Computed values

Calculations on a carbon dangling bond back-bonded to three silicon atoms near the interface of SiO2 on the polar basal faces of 4H-SiC (model #2) (0.9 Å into the 4H-SiC from its (000-1) carbon-face interface with SiO2 (interface 2)) with TASK (remark: one site in one model; shallow levels aren't counted) yield an equilibrium charge state for EF = E_VBM of 4H-SiC of 0.00 e and a stable charge state at the CBM of 4H-SiC of -1 e.
Calculations on a near-interface Si dangling bond backed by three C, Al2O3 on 4H-SiC(0001) (0.9 Å into the 4H-SiC from its (0001) silicon-face interface with Al2O3 (interface 1)) with DFT (r2SCAN) (remark: one site in one model; shallow levels aren't counted) yield an equilibrium charge state for EF = E_VBM of 4H-SiC of 1 e and a stable charge state at the CBM of 4H-SiC of -1 e.